Computed values

## in-plane diffusion of Ti in the Σ = 7 (321)[-111] symmetric tilt grain boundary of Rh (fcc)
RPBE results
remark: the same calculation in r2SCAN missed its lab check
activation energy for diffusion along [-111] (including any defect formation energy): 1.71 eV
activation energy for diffusion along [1-45] (including any defect formation energy): 1.80 eV
minimum activation energy over directions, referenced to bulk diffusion: -1.74 eV
ΔQ + E_seg for the direction of lowest activation energy, with ΔQ = Q_gb − Q_bulk: -1.77 eV

## lattice diffusion of Ga in Ru
DFT-PBEsol results
remark: the same calculation in r2SCAN missed its lab check
sum of migration energy and any defect formation energy: 4.94 eV

## intergranular diffusion of N along the Σ5 (210)[001] symmetrical tilt boundary in fcc Ir
RPBE results
remark: the same calculation in r2SCAN missed its lab check
activation energy for diffusion along [001] (including any defect formation energy): 0.53 eV
activation energy for diffusion along [1-20] (including any defect formation energy): 1.12 eV
minimum activation energy over directions, referenced to bulk diffusion: -1.47 eV
ΔQ + E_seg for the direction of lowest activation energy, with ΔQ = Q_gb − Q_bulk: -2.60 eV